Compound, Space group, Case, Theory, Remark, Result
Sc₄Se₃S₂ (1 0 1) surface, #12, -, r²SCAN, -, surface energy per unit area 0.5 J/m2
Ga₄As₃N, #215, -, HSE, -, calculated bandgap 0.0 eV
CaZn₅ (0001) surface, #191, -, r²SCAN, -, "molecular CH₄ adsorption energy (DFT, r2SCAN) -0.11 eV"
Ti₄ON₃, #221, -, r²SCAN, -, volume 10 Å³ per atom
LiSbSe₂, #141, "neutral vacancy on the selenium sublattice, Se-rich", r2SCAN+rVV10, -, E_form 1.9 eV
Rb₂V₃O₈, #100, -, HSE, -, calculated bandgap 2.9 eV
NaGdCl₄, #2, -, an estimate of Ce³⁺'s light (r2SCAN+U ΔSCF and a learned potential's force constants), -, Ce(III) luminescence Stokes shift (est.) 0.13 eV; estimated FWHM of each of the two Ce³⁺ emission bands at 300 K 139 meV
CuHg2InSe4, I-42m, -, HSE06+D3, -, formation energy -0.4 eV/atom
SrCu2S2, I41/amd, -, r²SCAN, with most of the surface rearranged, elongation of the Wulff shape 1.1; flatness of the equilibrium crystal shape 1; area fraction of the dominant facet family in the Wulff shape 37 %; Wulff-shape surface energy Σγ_hkl A_hkl/ΣA_hkl 0.47 J/m2; formation energy of a 5 nm nanoparticle -0.993 eV/atom; sphericity (Wulff construction) 0.92
Ti2SiC, P63/mmc, (10-12) surface, r²SCAN, -, surface energy per unit area 2.4 J/m2
AgAlTeS (0 1 0) surface, #9, -, r2SCAN+rVV10, -, VBM depth below vacuum 5.7 eV
Ta₂MoOs, #225, -, r²SCAN, -, magnetic moment 0.0 μ_B/atom
Mn₂Al, #139, -, r²SCAN, -, compression modulus 87 GPa
Sr₂FeTaO₆, #14, -, r2SCAN+U, -, magnetic moment 0.0 μ_B/atom
MgIr7, Fm-3m, -, r²SCAN, -, rigidity modulus 186 GPa; modulus of elasticity in tension 469 GPa
MgGa2SiN4, Pmn21, -, an estimate of the branch point (r2SCAN), -, E_CNL − EV 2.44 eV